gas-phase reaction CH3OH → CH2OH + H
functional: a collision-limit estimate on ωB97M-V//PBE0-D3(BJ) with Lindemann falloff
remark: not checked against measurements
log10 of the upper limit to the rate constant in s⁻¹ at 300 °C in 100 Pa of N2: -21.4

SiO2 on the polar faces of 4H-SiC (model 3), C atom (bonded to 1 F at 1.43 Å and 3 Si at 1.89 Å; bonded to the added F; 0.8 Å into the 4H-SiC from the interface at the C face (000-1) of 4H-SiC) at a C dangling bond (backed by three Si) with added F (charge 0; at the interface at the C face (000-1) of 4H-SiC) in a stack
functional: PBEsol ΔSCF on HSE06 geometries
remark: atoms' shifts narrowly missed their lab check; one small model of the interface
C 1s XPS chemical shift from the mean binding energy in the defect-free 4H-SiC interior: 1.98 eV
initial-state term of the C 1s XPS chemical shift, measured from the mean peak position within the 4H-SiC of the defect-free model: 1.62 eV
final-state contribution to the C 1s core-level shift relative to the mean line inside defect-free 4H-SiC: 0.36 eV

elementary step NbBr3* + * → NbBr2* + Br* on NbSi2(10-12) with Si termination
functional: rev-vdW-DF2
remark: this method missed its lab check; the surface itself rearranges
barrier height from the adsorbed reactant to the transition state: 0.36 eV

Rh2Si [Pnma], Rh vacancy
functional: GGA-PBEsol
remark: the same calculation in r2SCAN missed its lab check on diffusion in compounds
E_m (∥ a): 1.70 eV
diffusion activation energy Q along the a axis, defect formation plus migration, stoichiometric composition at 300 °C: 3.23 eV
migration energy E_m (∥ b): 1.02 eV
b-axis diffusion activation energy, E_f + E_m, stoichiometric crystal at 300 °C: 2.56 eV
E_m along c: 1.70 eV
Q∥c (formation plus migration), stoichiometric crystal at 300 °C: 3.23 eV

zinc-blende AlAs [F-43m], Bi on As's site
functional: DD-RSH-CAM
highest stable charge state: 1 e
q_min (lowest stable charge state): 0.00 e

clean TiN(100) vs. a-SiO2 with 4.1 OH/nm², initial uptake of (2,4-dimethylpentadienyl)(ethylcyclopentadienyl)ruthenium after the inhibitor acetylacetone (enol) (100 Pa; a full layer wherever it stays), partial pressure of the precursor: 10 Pa
functional: transition-state theory on rev-vdW-DF2//r2SCAN+rVV10 (no better than guessing on published processes)
remark: this method missed its lab check on sticking probabilities; first steps on ideal surfaces, not a film's selectivity; one patch of a glass that a learned potential made; the limits are for a further step that takes 1 s or no time; the slab has a lower form; this approach missed its lab check on selectivity; uptake on SiO2 is rough; uptake on TiN(100) is rough
lower bound on log10 of the TiN(100):SiO2 uptake-rate ratio at 150 °C: -67.5
upper end of the estimated range of log10 of the TiN(100)-to-SiO2 uptake rate ratio at 150 °C: -58.1

oxygen interstitial at the asymmetric Σ33 grain boundary (-2 -13 5)/(-3 -3 2) in body-centered cubic molybdenum, 33.6° misorientation, MLFF-screened site, rank 2 out of 90 counting from the most stable, areal solute concentration 0.72 atoms/nm²
functional: r²SCAN
remark: not checked against measurements
solute energy relative to that at its most favourable site in bulk Mo (negative values indicate a segregation tendency): -2.58 eV

the reaction Rh(acac)(CO)2* → Rh(acac)(CO)* + CO* on Rh(111) precovered with 6.4 CH3 per nm², 1.57 nm² cell, acac: acetylacetonate
functional: RPBE//rev-vdW-DF2
barrier height from the adsorbed reactant to the transition state: 0.20 eV
transition-state energy relative to the gas-phase reactant: -0.04 eV
TS energy shift, covered minus clean surface, gas-referenced: 0.40 eV

clean (100) surface of TiN, Cl atom (bonded to Ti of the surface) of reacted SiMe3Cl (split into C3H9Si (on N and Ti) and Cl (on Ti)), adsorbate coverage of 0.86 per nm²
functional: r2SCAN+rVV10
remark: other products may be lower
bond length between adsorbate Cl and surface Ti: 2.40 Å
z − z(top heavy atom of the adsorbate-free surface): 2.4 Å

a-In-Ga-O (cation ratio In:Ga = 1:2), Ga atom (bonded to 4 O; 3.49 Å from the defect) at interstitial H (charge +1; as a hydroxyl; nearest metals Ga at 2.4 Å, Ga at 2.5 Å, In at 2.6 Å, In at 2.9 Å and In at 3.1 Å)
functional: r²SCAN
remark: such values missed their lab check; a learned potential made the glass
NQCC C_Q for Ga-71: 14.3 MHz
quadrupolar asymmetry parameter η_Q: 0.60

aqueous cleavage of the Hf-O bond of Hf(OH)3-OY(OH)2(H2O) (a cluster model of doped or mixed HfO2) by water, 3 extra explicit H2O, pure water, hydrolysis reaction
functional: ωB97M-V/SMD//B3LYP-D4
remark: this method missed its lab check; the change with temperature is unreliable; the metal has fewer neighbors than in many solids, so may react far more easily than its film; the metal may hold too few waters; ωB97M-V's barriers on metals are below measured ones; forms with a further bridge, which can be much lower, were left out
ΔG‡(80 °C, largest rise from reactants or any earlier minimum): 63.4 kJ mol⁻¹
log10(k_Eyring/s⁻¹) per bond at 80 °C in pure water: 3.5
ΔG‡(160 °C, largest rise from reactants or any earlier minimum): 66.3 kJ mol⁻¹
log10(k_Eyring/s⁻¹) per bond at 160 °C in pure water: 5.0

I abstraction from adsorbed SiI3OC(CH3)(CHC(CH3)(O)), giving SiI2OC(CH3)(CHC(CH3)(O))* + I*, on Si-terminated CoSi2(111)
functional: r2SCAN+rVV10//rev-vdW-DF2
remark: the same calculation in rev-vdW-DF2 missed its lab check; a lower, chelated state may have been missed
barrier height from the adsorbed reactant to the transition state: 0.40 eV

beta-Ga2O3 [C2/m], C on O's site next to Ge on Ga's site, charge -1, on the O site with 4 Ga at 1.87 to 2.07 Å and the Ga site with 4 O at 1.84 to 1.87 Å, atom: Ge with 3 O at 1.81 to 1.83 Å and 1 C at 1.82 Å, part of the defect
functional: r2SCAN ΔSCF
remark: such values missed their lab check
Ge 2p XPS chemical shift vs. Ge on the Ga site (q = +1): -1.89 eV
initial-state term of ΔE_B(Ge 2p) (reference: Ge on the Ga site, defect charge +1): -1.56 eV
final-state contribution to the Ge 2p core-level shift relative to Ge on the Ga site in charge state +1: -0.33 eV

gas-phase reaction Rh(CH2CHCHCH2)Cp → Rh(CH2CHCHCH2) + Cp
functional: optB88-vdW//PBE0-D3(BJ)
remark: not checked against measurements
heat of reaction, ΔH, at 298 K: 420.3 kJ mol⁻¹

molybdenite (MoS2) [P63/mmc], Cu interstitial (Cu_i), using elemental reference phases for the atomic chemical potentials
functional: HSE06
remark: a lower state may be missing; not checked against measurements
formation energy ΔE_f with the Fermi level at the center of the bandgap: 0.91 eV
equilibrium charge state for a mid-gap Fermi level: 1 e
defect formation energy at the valence band maximum (q = +1): 0.19 eV
defect formation energy at the valence band maximum (q = 0): 1.44 eV

amorphous multicomponent oxide with In, Ga and Zn cations in a mole ratio of 3:2:1, Zn atom (bonded to 5 O; 3.62 Å from the defect) at interstitial H (charge -1; as H on metal; nearest metals In at 1.9 Å, In at 2.0 Å, Ga at 2.8 Å, Ga at 3.0 Å and In at 3.5 Å)
functional: r²SCAN
remark: such values missed their lab check; a learned potential made the glass; the structure isn't a minimum in HSE06; usually not the lowest form at this charge
⁶⁷Zn quadrupole coupling constant (C_Q): 24.5 MHz
quadrupolar asymmetry parameter η_Q: 0.53